1. (Bi, Sc) co-substituted perovskite CaTiO$_3$ (2 Bi on Ca sites and 2 Sc on Ti sites per 8 formula units), single stress-free SQS cell, P1, axes a$_{pc}$ ≤ b$_{pc}$ ≤ c$_{pc}$: PBEsol on r²SCAN+rVV10 geometries (remark: not checked against measurements) mean Z*$_{aa}$(Bi) 4.96 e, average Born effective charge of Bi along the b axis 4.29 e, average c-axis Born charge of bismuth 4.29 e, mean Z*$_{aa}$(Ca) 2.47 e, average Born effective charge of Ca along the b axis 2.57 e, average c-axis Born charge of calcium 2.59 e